## CdSnBr6 (space group #146)
LDA results
mean atomic volume: 28.3 Å3/atom

## beta-tin nitride
MACE-MPA-0 (machine-learned potential) results
mean atomic volume: 17.1 Å3/atom